Computed values

Compound  Space group  Method  Calculated VBM–CBM gap [eV]
C6H3Cl2NO2  P21/m  AM05  2.19